Relaxed structures from a DFT study of interstitial O at the Σ3 (111)[1-10] symmetric tilt grain boundary in CsCl-type IrAl

They can include metastable forms and reference structures, such as a clean host or a free molecule. Learned potentials proposed many of the starting structures, and made any amorphous part.

A periodic cell (64 Al, 64 Ir and 1 O atoms), relaxed in r2SCAN with the first 20 atoms held:
129
Lattice="8.4672 0 0 4.2336 7.3328 0 0 0 28.9184" pbc="T T T"
Al 3.175 0.611 0
Al 7.409 0.611 0
Al 5.292 4.277 0
Al 9.526 4.277 0
Ir 3.175 3.055 1.289
Ir 7.409 3.055 1.289
Ir 5.292 6.722 1.289
Ir 9.526 6.722 1.289
Al 1.058 1.833 1.959
Al 5.292 1.833 1.959
Al 3.175 5.5 1.959
Al 7.409 5.5 1.959
Al 1.058 1.833 26.959
Al 5.292 1.833 26.959
Al 3.175 5.5 26.959
Al 7.409 5.5 26.959
Ir 3.175 3.055 27.63
Ir 7.409 3.055 27.63
Ir 5.292 6.722 27.63
Ir 9.526 6.722 27.63
Ir 3.171 0.612 2.955
Ir 7.406 0.612 2.953
Ir 5.289 4.279 2.953
Ir 9.522 4.277 2.953
Al 3.17 3.056 3.772
Al 7.406 3.057 3.771
Al 5.289 6.724 3.774
Al 9.521 6.722 3.77
Ir 5.285 1.834 4.631
Ir 9.521 1.834 4.644
Ir 7.402 5.502 4.639
Ir 11.637 5.501 4.635
Al 3.166 0.613 5.476
Al 7.404 0.614 5.465
Al 5.286 4.28 5.467
Al 9.518 4.278 5.463
Ir 3.165 3.059 6.347
Ir 7.403 3.057 6.341
Ir 9.519 6.722 6.341
Ir 5.282 6.725 6.353
Al 5.279 1.837 7.165
Al 9.519 1.833 7.22
Al 7.396 5.506 7.197
Al 11.636 5.502 7.187
Ir 7.395 0.62 8.039
Ir 5.287 4.278 8.041
Ir 9.508 4.279 8.037
Ir 3.166 0.613 8.054
Al 3.151 3.057 8.937
Al 7.406 3.062 8.934
Al 5.283 6.734 8.944
Al 9.51 6.717 8.919
Ir 5.267 1.833 9.691
Ir 11.635 5.5 9.719
Ir 9.52 1.832 9.774
Ir 7.39 5.516 9.75
Al 7.42 0.618 10.622
Al 5.286 4.292 10.632
Al 9.505 4.269 10.606
Al 3.136 0.617 10.773
Ir 7.407 3.056 11.434
Ir 9.495 6.717 11.42
Ir 3.136 3.055 11.47
Ir 5.294 6.757 11.471
Al 5.227 1.827 12.127
Al 7.413 5.534 12.389
Al 11.65 5.554 12.392
Al 1.246 1.681 12.774
Ir 7.333 0.65 13.101
Ir 5.334 4.349 13.115
Ir 9.541 4.287 13.083
O 1.782 0.88 14.415
Ir 5.337 1.95 14.443
Al 7.552 3.22 14.416
Al 3.185 3.49 14.418
Al 4.998 6.634 14.427
Al 9.607 6.56 14.462
Ir 3.44 0.506 15.81
Ir 7.329 0.596 15.777
Ir 9.561 4.221 15.81
Ir 5.273 4.307 15.802
Al 1.139 1.706 16.117
Al 7.433 5.479 16.44
Al 3.189 5.525 16.523
Al 5.308 1.846 16.808
Ir 5.338 6.751 17.405
Ir 7.437 3.048 17.474
Ir 3.164 3.06 17.484
Ir 9.567 6.698 17.529
Al 3.184 0.61 18.26
Al 7.463 0.601 18.274
Al 5.314 4.291 18.282
Al 9.54 4.268 18.296
Ir 1.08 1.828 19.145
Ir 5.311 1.833 19.243
Ir 3.206 5.501 19.177
Ir 7.421 5.503 19.158
Al 3.184 3.056 19.989
Al 7.437 3.058 19.985
Al 5.313 6.728 19.961
Al 9.546 6.711 20.008
Ir 3.193 0.609 20.875
Ir 7.426 0.613 20.878
Ir 5.309 4.28 20.878
Ir 9.54 4.278 20.877
Al 1.073 1.829 21.699
Al 3.195 5.5 21.724
Al 7.418 5.5 21.716
Al 5.307 1.836 21.76
Ir 3.184 3.055 22.573
Ir 7.424 3.056 22.574
Ir 5.305 6.724 22.566
Ir 9.538 6.719 22.579
Al 3.182 0.61 23.451
Al 7.423 0.611 23.451
Al 5.303 4.28 23.45
Al 9.536 4.276 23.454
Ir 1.067 1.833 24.276
Ir 5.3 1.833 24.288
Ir 3.184 5.499 24.281
Ir 7.417 5.499 24.279
Al 3.18 3.055 25.148
Al 7.417 3.056 25.147
Al 5.299 6.722 25.144
Al 9.531 6.72 25.15
Ir 3.178 0.61 25.965
Ir 7.413 0.611 25.965
Ir 5.296 4.278 25.965
Ir 9.529 4.277 25.966

A periodic cell (64 Al and 64 Ir atoms), relaxed in r2SCAN with the first 20 atoms held:
128
Lattice="8.4672 0 0 4.2336 7.3328 0 0 0 28.9184" pbc="T T T"
Al 3.175 0.611 0
Al 7.409 0.611 0
Al 5.292 4.277 0
Al 9.526 4.277 0
Ir 3.175 3.055 1.289
Ir 7.409 3.055 1.289
Ir 5.292 6.722 1.289
Ir 9.526 6.722 1.289
Al 1.058 1.833 1.959
Al 5.292 1.833 1.959
Al 3.175 5.5 1.959
Al 7.409 5.5 1.959
Al 1.058 1.833 26.959
Al 5.292 1.833 26.959
Al 3.175 5.5 26.959
Al 7.409 5.5 26.959
Ir 3.175 3.055 27.63
Ir 7.409 3.055 27.63
Ir 5.292 6.722 27.63
Ir 9.526 6.722 27.63
Ir 3.179 0.614 2.961
Ir 7.414 0.613 2.958
Ir 5.296 4.281 2.958
Ir 9.53 4.28 2.958
Al 3.182 3.06 3.775
Al 7.417 3.06 3.774
Al 5.3 6.727 3.779
Al 9.532 6.725 3.775
Ir 1.069 1.838 4.647
Ir 5.3 1.838 4.638
Ir 3.185 5.506 4.644
Ir 7.418 5.507 4.647
Al 3.185 0.617 5.485
Al 7.423 0.618 5.473
Al 5.305 4.287 5.473
Al 9.537 4.285 5.47
Ir 7.425 3.065 6.348
Ir 3.188 3.067 6.355
Ir 5.306 6.73 6.364
Ir 9.542 6.727 6.355
Al 1.079 1.838 7.213
Al 5.306 1.842 7.172
Al 3.196 5.512 7.204
Al 7.423 5.516 7.213
Ir 3.194 0.622 8.07
Ir 7.429 0.628 8.053
Ir 5.316 4.288 8.053
Ir 9.54 4.286 8.052
Al 3.189 3.069 8.942
Al 7.439 3.073 8.931
Al 9.544 6.728 8.942
Al 5.321 6.739 8.968
Ir 5.307 1.843 9.697
Ir 3.208 5.519 9.745
Ir 1.093 1.838 9.779
Ir 7.43 5.528 9.779
Al 7.456 0.613 10.644
Al 5.317 4.318 10.644
Al 9.558 4.297 10.619
Al 3.193 0.622 10.8
Ir 7.447 3.078 11.425
Ir 3.194 3.075 11.465
Ir 9.552 6.729 11.465
Ir 5.348 6.755 11.526
Al 5.32 1.85 12.12
Al 1.111 1.829 12.457
Al 3.235 5.535 12.51
Al 7.43 5.549 12.457
Ir 7.456 0.67 13.138
Ir 5.366 4.289 13.138
Ir 9.559 4.297 13.1
Ir 5.283 1.829 14.432
Al 7.544 3.134 14.425
Al 3.038 3.126 14.481
Al 9.517 6.568 14.481
Al 5.252 6.699 14.529
Ir 3.154 0.599 15.69
Ir 7.338 0.578 15.784
Ir 5.228 4.234 15.784
Ir 9.483 4.253 15.816
Al 1.04 1.783 16.376
Al 7.356 5.509 16.377
Al 11.621 5.488 16.429
Al 5.261 1.816 16.782
Ir 5.264 6.706 17.4
Ir 7.388 3.043 17.472
Ir 3.136 3.055 17.482
Ir 9.505 6.689 17.482
Al 3.132 0.587 18.203
Al 7.402 0.592 18.272
Al 5.271 4.282 18.272
Al 9.496 4.261 18.293
Ir 9.51 1.811 19.135
Ir 7.381 5.497 19.135
Ir 5.266 1.818 19.222
Ir 11.632 5.494 19.154
Al 3.148 3.047 19.985
Al 7.397 3.049 19.978
Al 5.277 6.714 19.956
Al 9.504 6.703 19.985
Ir 3.158 0.602 20.857
Ir 7.394 0.604 20.866
Ir 5.278 4.269 20.866
Ir 9.509 4.268 20.863
Al 5.278 1.825 21.747
Al 9.513 1.821 21.701
Al 7.391 5.495 21.701
Al 11.632 5.494 21.71
Ir 3.161 3.05 22.565
Ir 7.4 3.051 22.565
Ir 5.28 6.715 22.557
Ir 9.514 6.712 22.565
Al 3.163 0.604 23.439
Al 7.402 0.605 23.445
Al 5.283 4.274 23.445
Al 9.516 4.272 23.448
Ir 5.284 1.829 24.279
Ir 9.518 1.829 24.27
Ir 7.401 5.496 24.27
Ir 11.635 5.495 24.273
Al 3.168 3.052 25.145
Al 7.404 3.053 25.144
Al 5.287 6.719 25.141
Al 9.519 6.717 25.145
Ir 3.17 0.608 25.959
Ir 7.405 0.609 25.96
Ir 5.288 4.276 25.96
Ir 9.521 4.275 25.961

A slab (64 Al, 64 Ir and 1 O atoms), relaxed in r2SCAN with the first 20 atoms held:
129
Lattice="8.4672 0 0 4.2336 7.3328 0 0 0 40.12" pbc="T T F"
Al 5.289 1.839 17.598
Al 9.523 1.839 17.598
Al 7.406 5.506 17.598
Al 11.639 5.506 17.598
Ir 3.172 3.061 18.259
Ir 7.406 3.061 18.259
Ir 5.289 6.728 18.259
Ir 9.523 6.728 18.259
Al 3.172 0.617 19.563
Al 7.406 0.617 19.563
Al 5.289 4.283 19.563
Al 9.523 4.283 19.563
Ir 3.172 3.061 20.841
Ir 7.406 3.061 20.841
Ir 5.289 6.728 20.841
Ir 9.523 6.728 20.841
Al 5.289 1.839 21.519
Al 9.523 1.839 21.519
Al 7.406 5.506 21.519
Al 11.639 5.506 21.519
Ir 3.172 0.619 6.493
Ir 7.406 0.619 6.493
Ir 5.289 4.286 6.493
Ir 9.523 4.286 6.493
Al 5.289 1.84 7.069
Al 9.523 1.84 7.069
Al 7.406 5.507 7.069
Al 11.639 5.507 7.069
Ir 3.172 3.062 8.055
Ir 7.406 3.062 8.054
Ir 5.289 6.729 8.055
Ir 9.523 6.729 8.055
Al 3.172 0.617 8.881
Al 7.406 0.617 8.881
Al 5.289 4.284 8.881
Al 9.523 4.284 8.881
Ir 5.289 1.84 9.761
Ir 9.523 1.84 9.761
Ir 7.406 5.506 9.761
Ir 11.639 5.506 9.761
Al 3.172 3.061 10.567
Al 7.406 3.061 10.567
Al 5.289 6.728 10.567
Al 9.523 6.728 10.567
Ir 3.172 0.617 11.479
Ir 7.406 0.617 11.479
Ir 5.289 4.284 11.479
Ir 9.523 4.284 11.479
Al 5.289 1.839 12.321
Al 9.523 1.839 12.321
Al 7.406 5.506 12.321
Al 11.639 5.506 12.321
Ir 3.172 3.061 13.176
Ir 7.406 3.061 13.176
Ir 5.289 6.728 13.176
Ir 9.523 6.728 13.176
Al 3.172 0.617 14.061
Al 7.406 0.617 14.061
Al 5.289 4.284 14.061
Al 9.523 4.284 14.061
Ir 5.289 1.84 14.89
Ir 9.523 1.84 14.89
Ir 7.406 5.506 14.89
Ir 11.639 5.506 14.89
Al 3.172 3.062 15.764
Al 7.406 3.062 15.764
Al 5.289 6.728 15.764
Al 9.523 6.728 15.764
Ir 3.172 0.618 16.582
Ir 7.406 0.618 16.581
Ir 5.289 4.284 16.582
Ir 9.523 4.284 16.582
Ir 3.173 0.617 22.52
Ir 7.405 0.617 22.521
Ir 5.289 4.283 22.521
Ir 9.522 4.284 22.521
Al 3.173 3.059 23.339
Al 7.405 3.059 23.342
Al 5.289 6.726 23.338
Al 9.523 6.727 23.34
Ir 5.289 1.837 24.217
Ir 9.523 1.838 24.209
Ir 7.407 5.504 24.212
Ir 11.639 5.504 24.212
Al 3.173 0.615 25.048
Al 7.406 0.616 25.048
Al 5.29 4.279 25.049
Al 9.522 4.28 25.049
Ir 3.173 3.057 25.924
Ir 7.405 3.057 25.928
Ir 5.289 6.725 25.917
Ir 9.524 6.724 25.927
Al 5.29 1.836 26.81
Al 9.522 1.836 26.78
Al 7.406 5.5 26.789
Al 11.639 5.501 26.786
Ir 3.167 0.609 27.629
Ir 7.413 0.613 27.63
Ir 5.29 4.284 27.627
Ir 9.521 4.273 27.636
Al 3.178 3.06 28.509
Al 7.4 3.055 28.54
Al 5.29 6.72 28.502
Al 9.521 6.724 28.511
Ir 1.062 1.822 29.341
Ir 5.285 1.835 29.341
Ir 3.181 5.508 29.336
Ir 7.395 5.498 29.344
Al 9.507 4.278 30.248
Al 3.211 0.625 30.28
Al 7.373 0.634 30.261
Al 5.29 4.247 30.273
Ir 3.161 3.072 31.017
Ir 5.3 6.717 31.014
Ir 9.526 6.704 31.014
Ir 7.387 3.063 31.072
Al 1.058 1.809 31.995
Al 7.395 5.528 32.097
Al 11.62 5.501 32.073
Ir 7.405 0.586 32.738
Ir 9.486 4.277 32.743
Ir 3.239 0.675 32.786
Ir 5.234 4.398 32.768
Al 5.383 1.887 33.295
Al 2.943 3.06 33.583
Al 9.536 6.601 33.593
Al 5.311 6.855 33.59
Al 7.743 2.921 33.776
O 6.087 3.174 34.372

A slab (64 Al, 64 Ir and 1 O atoms), relaxed in r2SCAN with the first 20 atoms held:
129
Lattice="8.4672 0 0 4.2336 7.3328 0 0 0 40.12" pbc="T T F"
Al 5.289 1.839 17.598
Al 9.523 1.839 17.598
Al 7.406 5.506 17.598
Al 11.639 5.506 17.598
Ir 3.172 3.061 18.259
Ir 7.406 3.061 18.259
Ir 5.289 6.728 18.259
Ir 9.523 6.728 18.259
Al 3.172 0.617 19.563
Al 7.406 0.617 19.563
Al 5.289 4.283 19.563
Al 9.523 4.283 19.563
Ir 3.172 3.061 20.841
Ir 7.406 3.061 20.841
Ir 5.289 6.728 20.841
Ir 9.523 6.728 20.841
Al 5.289 1.839 21.519
Al 9.523 1.839 21.519
Al 7.406 5.506 21.519
Al 11.639 5.506 21.519
Ir 7.406 0.646 6.525
Ir 5.315 4.269 6.526
Ir 9.497 4.269 6.526
Al 11.639 5.505 7.024
Al 1.082 1.823 7.105
Al 5.262 1.823 7.105
Al 7.406 5.538 7.103
Ir 3.172 3.036 8.038
Ir 5.31 6.739 8.039
Ir 9.502 6.739 8.039
Ir 7.406 3.061 8.084
Al 3.172 0.616 8.681
Al 7.406 0.616 8.903
Al 5.288 4.282 8.903
Al 9.523 4.282 8.903
Ir 1.066 1.832 9.767
Ir 5.278 1.832 9.767
Ir 7.406 5.518 9.766
Ir 11.639 5.505 9.8
Al 3.172 3.054 10.56
Al 7.406 3.06 10.573
Al 5.295 6.73 10.561
Al 9.517 6.73 10.561
Ir 3.172 0.616 11.465
Ir 7.406 0.622 11.489
Ir 5.294 4.279 11.488
Ir 9.517 4.279 11.488
Al 5.285 1.836 12.32
Al 9.526 1.836 12.32
Al 7.406 5.509 12.32
Al 11.639 5.505 12.33
Ir 3.172 3.062 13.176
Ir 7.406 3.06 13.187
Ir 5.287 6.726 13.176
Ir 9.524 6.726 13.176
Al 3.172 0.616 14.047
Al 7.406 0.618 14.064
Al 5.29 4.282 14.064
Al 9.521 4.282 14.064
Ir 5.288 1.838 14.894
Ir 9.524 1.838 14.893
Ir 7.406 5.507 14.893
Ir 11.639 5.505 14.895
Al 3.172 3.06 15.762
Al 7.406 3.061 15.764
Al 5.29 6.728 15.762
Al 9.522 6.728 15.762
Ir 3.172 0.617 16.581
Ir 7.406 0.617 16.585
Ir 5.289 4.284 16.585
Ir 9.523 4.284 16.585
Ir 3.173 0.617 22.522
Ir 7.406 0.617 22.521
Ir 5.289 4.282 22.521
Ir 9.523 4.283 22.522
Al 3.173 3.059 23.341
Al 7.406 3.058 23.339
Al 5.289 6.726 23.337
Al 9.523 6.726 23.339
Ir 5.29 1.837 24.218
Ir 9.523 1.838 24.213
Ir 7.407 5.503 24.21
Ir 11.64 5.503 24.212
Al 3.174 0.616 25.047
Al 7.407 0.615 25.047
Al 5.288 4.279 25.048
Al 9.525 4.28 25.05
Ir 3.175 3.056 25.931
Ir 7.407 3.056 25.928
Ir 5.289 6.725 25.92
Ir 9.526 6.726 25.926
Al 5.289 1.836 26.807
Al 9.526 1.838 26.789
Al 7.409 5.5 26.766
Al 11.64 5.498 26.785
Ir 3.169 0.609 27.629
Ir 7.413 0.61 27.636
Ir 5.29 4.283 27.632
Ir 9.527 4.279 27.639
Al 3.181 3.054 28.54
Al 7.407 3.05 28.514
Al 5.287 6.724 28.504
Al 9.523 6.724 28.512
Ir 1.067 1.839 29.35
Ir 5.291 1.829 29.344
Ir 3.175 5.497 29.348
Ir 7.402 5.498 29.313
Al 3.189 0.621 30.256
Al 7.395 0.628 30.257
Al 5.276 4.247 30.269
Al 9.536 4.266 30.28
Ir 7.403 3.05 31.03
Ir 5.271 6.731 31.008
Ir 9.538 6.733 31.03
Ir 3.193 3.021 31.093
Al 7.444 5.508 31.852
Al 3.193 5.498 32.029
Al 9.484 1.817 32.096
Ir 3.023 0.531 32.727
Ir 7.321 0.613 32.764
Al 5.179 1.873 32.824
Ir 9.572 4.22 32.789
Ir 5.332 4.335 32.763
Al 7.496 3.015 33.7
Al 3.182 3.347 33.741
Al 9.6 6.539 33.676
Al 5.151 6.722 33.695
O 3.934 1.811 34.207
Ir 7.349 5.442 34.224

A slab (64 Al and 64 Ir atoms), relaxed in r2SCAN with the first 20 atoms held:
128
Lattice="8.4672 0 0 4.2336 7.3328 0 0 0 40.12" pbc="T T F"
Al 5.289 1.839 17.598
Al 9.523 1.839 17.598
Al 7.406 5.506 17.598
Al 11.639 5.506 17.598
Ir 3.172 3.061 18.259
Ir 7.406 3.061 18.259
Ir 5.289 6.728 18.259
Ir 9.523 6.728 18.259
Al 3.172 0.617 19.563
Al 7.406 0.617 19.563
Al 5.289 4.283 19.563
Al 9.523 4.283 19.563
Ir 3.172 3.061 20.841
Ir 7.406 3.061 20.841
Ir 5.289 6.728 20.841
Ir 9.523 6.728 20.841
Al 5.289 1.839 21.519
Al 9.523 1.839 21.519
Al 7.406 5.506 21.519
Al 11.639 5.506 21.519
Ir 7.406 0.646 6.525
Ir 5.315 4.269 6.526
Ir 9.496 4.269 6.526
Al 11.639 5.505 7.024
Al 1.082 1.823 7.105
Al 5.262 1.823 7.105
Al 7.406 5.537 7.103
Ir 3.172 3.036 8.038
Ir 5.31 6.739 8.039
Ir 9.502 6.739 8.039
Ir 7.406 3.061 8.084
Al 3.172 0.616 8.681
Al 7.406 0.616 8.902
Al 5.289 4.282 8.903
Al 9.523 4.282 8.903
Ir 1.066 1.832 9.766
Ir 5.279 1.832 9.766
Ir 7.406 5.518 9.766
Ir 11.639 5.504 9.8
Al 3.172 3.053 10.56
Al 7.406 3.06 10.573
Al 5.295 6.73 10.56
Al 9.517 6.73 10.56
Ir 3.172 0.616 11.465
Ir 7.406 0.622 11.489
Ir 5.295 4.279 11.488
Ir 9.517 4.279 11.488
Al 5.285 1.836 12.32
Al 9.526 1.836 12.32
Al 7.406 5.509 12.32
Al 11.639 5.504 12.33
Ir 3.172 3.062 13.176
Ir 7.406 3.06 13.187
Ir 5.288 6.726 13.176
Ir 9.524 6.726 13.176
Al 3.172 0.616 14.047
Al 7.406 0.618 14.063
Al 5.29 4.282 14.064
Al 9.522 4.282 14.064
Ir 5.288 1.838 14.894
Ir 9.524 1.838 14.894
Ir 7.406 5.507 14.893
Ir 11.639 5.505 14.896
Al 3.172 3.06 15.762
Al 7.406 3.061 15.764
Al 5.29 6.728 15.762
Al 9.522 6.728 15.762
Ir 3.172 0.617 16.581
Ir 7.406 0.617 16.585
Ir 5.289 4.284 16.585
Ir 9.523 4.284 16.585
Ir 3.172 0.616 22.524
Ir 7.406 0.616 22.523
Ir 5.289 4.282 22.523
Ir 9.523 4.282 22.523
Al 3.172 3.058 23.34
Al 7.406 3.058 23.339
Al 5.289 6.725 23.339
Al 9.523 6.725 23.339
Ir 5.289 1.836 24.217
Ir 9.523 1.836 24.217
Ir 7.406 5.502 24.213
Ir 11.639 5.502 24.217
Al 3.172 0.614 25.05
Al 7.406 0.612 25.048
Al 5.288 4.279 25.049
Al 9.524 4.278 25.05
Ir 3.172 3.056 25.931
Ir 7.406 3.054 25.928
Ir 5.287 6.723 25.928
Ir 9.524 6.723 25.928
Al 5.288 1.833 26.794
Al 9.524 1.833 26.794
Al 7.406 5.499 26.771
Al 11.639 5.498 26.794
Ir 3.172 0.608 27.638
Ir 7.406 0.609 27.641
Ir 5.291 4.277 27.638
Ir 9.521 4.277 27.638
Al 7.406 3.05 28.514
Al 3.172 3.053 28.517
Al 5.286 6.722 28.514
Al 9.526 6.722 28.514
Ir 7.406 5.497 29.325
Ir 1.06 1.833 29.355
Ir 5.284 1.833 29.354
Ir 3.172 5.491 29.355
Al 3.172 0.618 30.279
Al 7.406 0.608 30.251
Al 5.281 4.27 30.279
Al 9.531 4.27 30.279
Ir 7.405 3.038 31.031
Ir 3.172 3.052 31.044
Ir 5.277 6.725 31.032
Ir 9.534 6.725 31.032
Al 7.405 5.495 31.868
Al 1.06 1.832 32.162
Al 5.284 1.832 32.161
Al 3.172 5.493 32.164
Ir 7.405 0.61 32.75
Ir 3.172 0.632 32.788
Ir 5.267 4.262 32.787
Ir 9.544 4.263 32.788
Al 3.172 3.052 33.616
Al 7.406 3.019 33.701
Al 5.253 6.735 33.706
Al 9.558 6.734 33.706
Ir 7.405 5.504 34.214

A slab (64 Al, 64 Ir and 1 O atoms), relaxed in r2SCAN with the first 20 atoms held:
129
Lattice="8.4672 0 0 4.2336 7.3328 0 0 0 40.12" pbc="T T F"
Al 5.289 1.839 17.598
Al 9.523 1.839 17.598
Al 7.406 5.506 17.598
Al 11.639 5.506 17.598
Ir 3.172 3.061 18.259
Ir 7.406 3.061 18.259
Ir 5.289 6.728 18.259
Ir 9.523 6.728 18.259
Al 3.172 0.617 19.563
Al 7.406 0.617 19.563
Al 5.289 4.283 19.563
Al 9.523 4.283 19.563
Ir 3.172 3.061 20.841
Ir 7.406 3.061 20.841
Ir 5.289 6.728 20.841
Ir 9.523 6.728 20.841
Al 5.289 1.839 21.519
Al 9.523 1.839 21.519
Al 7.406 5.506 21.519
Al 11.639 5.506 21.519
Ir 3.172 0.62 6.494
Ir 7.406 0.62 6.494
Ir 5.289 4.286 6.494
Ir 9.523 4.286 6.494
Al 5.289 1.84 7.07
Al 9.523 1.84 7.07
Al 7.406 5.507 7.07
Al 11.64 5.507 7.07
Ir 3.172 3.062 8.055
Ir 7.406 3.062 8.055
Ir 5.289 6.729 8.055
Ir 9.523 6.729 8.055
Al 3.172 0.618 8.882
Al 7.406 0.618 8.882
Al 5.289 4.284 8.882
Al 9.523 4.284 8.882
Ir 5.289 1.84 9.762
Ir 9.523 1.84 9.762
Ir 7.406 5.506 9.762
Ir 11.64 5.506 9.762
Al 3.172 3.061 10.568
Al 7.406 3.061 10.568
Al 5.289 6.728 10.568
Al 9.523 6.728 10.568
Ir 3.172 0.617 11.48
Ir 7.406 0.617 11.48
Ir 5.289 4.284 11.48
Ir 9.523 4.284 11.48
Al 5.289 1.839 12.322
Al 9.523 1.839 12.322
Al 7.406 5.505 12.322
Al 11.64 5.505 12.322
Ir 3.172 3.061 13.176
Ir 7.406 3.061 13.176
Ir 5.289 6.728 13.176
Ir 9.523 6.728 13.176
Al 3.172 0.617 14.062
Al 7.406 0.617 14.062
Al 5.289 4.283 14.062
Al 9.523 4.283 14.061
Ir 5.289 1.839 14.891
Ir 9.523 1.839 14.891
Ir 7.406 5.506 14.891
Ir 11.64 5.506 14.891
Al 3.172 3.061 15.764
Al 7.406 3.061 15.764
Al 5.289 6.728 15.764
Al 9.523 6.728 15.764
Ir 3.172 0.618 16.582
Ir 7.406 0.618 16.582
Ir 5.289 4.284 16.582
Ir 9.523 4.284 16.582
Ir 3.172 0.618 22.524
Ir 7.405 0.618 22.522
Ir 5.289 4.284 22.522
Ir 9.522 4.284 22.523
Al 3.171 3.061 23.34
Al 7.405 3.061 23.338
Al 5.289 6.728 23.338
Al 9.521 6.728 23.338
Ir 5.288 1.84 24.216
Ir 9.521 1.84 24.216
Ir 7.405 5.506 24.216
Ir 11.638 5.507 24.213
Al 3.171 0.618 25.049
Al 7.404 0.618 25.047
Al 5.287 4.284 25.047
Al 9.522 4.284 25.048
Ir 3.17 3.062 25.929
Ir 7.404 3.064 25.929
Ir 5.286 6.728 25.926
Ir 9.522 6.728 25.927
Al 5.285 1.84 26.79
Al 9.523 1.84 26.79
Al 7.404 5.506 26.792
Al 11.637 5.505 26.786
Ir 3.17 0.618 27.635
Ir 7.403 0.618 27.636
Ir 5.281 4.284 27.637
Ir 9.526 4.283 27.637
Al 3.169 3.059 28.53
Al 7.403 3.06 28.505
Al 5.292 6.728 28.507
Al 9.515 6.728 28.507
Ir 7.403 5.5 29.343
Ir 5.28 1.837 29.352
Ir 9.526 1.836 29.353
Ir 11.636 5.514 29.357
Al 5.287 4.277 30.249
Al 9.518 4.276 30.25
Al 3.169 0.62 30.276
Al 7.402 0.618 30.256
Ir 7.402 3.06 31.011
Ir 5.312 6.727 31.023
Ir 9.492 6.727 31.022
Ir 3.168 3.038 31.067
Al 5.282 1.828 32.106
Al 9.522 1.829 32.108
Al 11.636 5.492 32.052
Al 7.402 5.477 32.181
Ir 7.402 0.599 32.746
Ir 5.284 4.264 32.734
Ir 9.52 4.264 32.733
Ir 3.169 0.53 32.83
Al 7.401 3.038 33.601
Al 5.174 6.622 33.609
Al 9.63 6.623 33.609
Al 3.168 3.295 33.769
O 3.168 1.714 34.469

A slab (64 Al, 64 Ir and 1 O atoms), relaxed in r2SCAN with the first 20 atoms held:
129
Lattice="8.4672 0 0 4.2336 7.3328 0 0 0 40.12" pbc="T T F"
Al 5.289 1.839 17.598
Al 9.523 1.839 17.598
Al 7.406 5.506 17.598
Al 11.639 5.506 17.598
Ir 3.172 3.061 18.259
Ir 7.406 3.061 18.259
Ir 5.289 6.728 18.259
Ir 9.523 6.728 18.259
Al 3.172 0.617 19.563
Al 7.406 0.617 19.563
Al 5.289 4.283 19.563
Al 9.523 4.283 19.563
Ir 3.172 3.061 20.841
Ir 7.406 3.061 20.841
Ir 5.289 6.728 20.841
Ir 9.523 6.728 20.841
Al 5.289 1.839 21.519
Al 9.523 1.839 21.519
Al 7.406 5.506 21.519
Al 11.639 5.506 21.519
Ir 7.385 3.149 5.523
O 4.071 2.52 6.155
Ir 7.47 0.773 6.463
Ir 9.354 4.293 6.528
Ir 5.234 4.292 6.554
Al 11.56 5.609 6.849
Al 5.307 1.64 7.015
Al 7.336 5.613 7.018
Al 1.122 1.848 7.066
Ir 3.156 3.165 8
Ir 5.307 6.741 8.014
Ir 9.503 6.713 8.039
Ir 7.4 3.046 8.132
Al 3.163 0.631 8.74
Al 7.402 0.584 8.883
Al 5.305 4.307 8.934
Al 9.527 4.287 8.928
Ir 5.282 1.842 9.731
Ir 9.517 1.846 9.755
Ir 3.167 5.485 9.79
Ir 7.41 5.503 9.764
Al 5.294 6.733 10.541
Al 3.174 3.047 10.553
Al 7.399 3.061 10.631
Al 9.519 6.737 10.555
Ir 3.171 0.618 11.444
Ir 7.411 0.607 11.473
Ir 5.288 4.28 11.491
Ir 9.519 4.282 11.497
Al 1.059 1.835 12.319
Al 5.285 1.833 12.308
Al 7.405 5.51 12.319
Al 11.64 5.504 12.327
Ir 3.172 3.057 13.173
Ir 7.403 3.053 13.191
Ir 5.293 6.726 13.17
Ir 9.52 6.729 13.171
Al 3.172 0.616 14.047
Al 7.406 0.614 14.061
Al 5.288 4.282 14.066
Al 9.523 4.282 14.068
Ir 5.287 1.837 14.89
Ir 9.524 1.837 14.891
Ir 7.406 5.505 14.891
Ir 11.639 5.506 14.892
Al 3.173 3.058 15.762
Al 7.405 3.06 15.769
Al 5.29 6.728 15.761
Al 9.521 6.728 15.762
Ir 3.172 0.617 16.58
Ir 7.406 0.617 16.583
Ir 5.288 4.285 16.584
Ir 9.524 4.284 16.585
Ir 3.172 0.617 22.522
Ir 7.406 0.617 22.522
Ir 5.289 4.283 22.521
Ir 9.523 4.283 22.521
Al 3.172 3.059 23.339
Al 7.406 3.06 23.339
Al 5.289 6.726 23.339
Al 9.523 6.726 23.339
Ir 5.289 1.838 24.214
Ir 9.523 1.838 24.214
Ir 7.406 5.504 24.214
Ir 11.639 5.504 24.214
Al 3.172 0.615 25.048
Al 7.406 0.615 25.048
Al 5.289 4.281 25.048
Al 9.523 4.281 25.048
Ir 3.172 3.058 25.925
Ir 7.406 3.058 25.925
Ir 5.289 6.725 25.925
Ir 9.523 6.725 25.925
Al 5.289 1.836 26.792
Al 9.523 1.836 26.792
Al 7.406 5.502 26.792
Al 11.64 5.502 26.792
Ir 3.172 0.613 27.633
Ir 7.406 0.613 27.633
Ir 5.289 4.279 27.633
Ir 9.523 4.279 27.633
Al 3.172 3.057 28.51
Al 7.406 3.057 28.51
Al 5.289 6.723 28.51
Al 9.523 6.723 28.51
Ir 5.289 1.833 29.348
Ir 9.523 1.833 29.348
Ir 7.406 5.5 29.348
Ir 11.64 5.5 29.348
Al 3.172 0.612 30.261
Al 7.406 0.612 30.261
Al 5.289 4.278 30.261
Al 9.523 4.278 30.261
Ir 3.172 3.055 31.019
Ir 7.406 3.055 31.019
Ir 5.289 6.722 31.019
Ir 9.523 6.722 31.019
Al 5.289 1.835 32.159
Al 9.523 1.835 32.159
Al 7.406 5.501 32.159
Al 11.64 5.501 32.159
Ir 3.172 0.613 32.749
Ir 7.406 0.613 32.749
Ir 5.289 4.28 32.749
Ir 9.523 4.28 32.749
Al 3.172 3.054 33.624
Al 7.406 3.054 33.624
Al 5.289 6.721 33.624
Al 9.523 6.721 33.624
